DFT results

| formula | symmetry | system | method | remark | surface energy [J/m2] |
|---|---|---|---|---|---|
| GeSeSnTe | R3m, no. 160 | (0 1 0) facet, 6.3 Å thick film | HSE | doubtful: it includes the strain energy of another functional's geometry | 0.31 |
| Ag₂Au₃ | P4/m, no. 83 | (1 1 0) facet, 9.0 Å thick film | HSE | doubtful: it includes the strain energy of another functional's geometry | 1.03 |